{"compound": "Hf2CO2", "space_group": "P-3m1", "method": "r2SCAN+rVV10", "calculated density [g/cm³]": 11.58, "energy relative to competing phases [meV/atom]": 105, "E_coh per atom [eV atom⁻¹]": 8.02, "total density of states (TDOS) at EF [per eV per atom]": 0.05}
{"compound": "CoZn2Si", "space_group": "P2_1, monoclinic", "method": "DFT (r2SCAN)", "calculated density [g/cm³]": 7.35, "total density of states (TDOS) at EF [per eV per atom]": 0.22}